Calculated properties

Calculations on MnPtCoNi5 (space group Pmmm) with PBEsol yield a ρ of 11.11 g/cc, a nearest-neighbor distance averaged over all atoms of 2.481 Å, an a of 3.581 Å, a unit-cell edge length b of 5.000 Å, a unit-cell edge length c of 5.030 Å and a mean bond length between the Co site and its 12 nearest neighbours of 2.511 Å.
With PBE, we obtain for ZnHgSe2 (space group P3m1) a ΔEf of -0.42 eV/atom.
Calculations on Sn3Ge3Si2 (space group P3m1) with PBE (remark: doubtful) yield an elastic stiffness constant C44 of 19.60 GPa, a Voigt-Reuss-Hill Poisson ratio ν_VRH of 0.270, a HV (empirical estimate) of 4.140 GPa, a polycrystalline longitudinal elastic wave velocity vl of 4.260 km s⁻¹, an aggregate shear-wave velocity VS of 2.392 km s⁻¹ and an elastic Debye temperature θD of 263.2 K.
With PBE+D3(BJ), we obtain for CdCl2 (cadmium(II) chloride) (space group R-3m) (uniaxial [1-100] strain of +0.75%) a lowest optical phonon frequency at Γ (imaginary shown as negative) of 126.2 cm-1.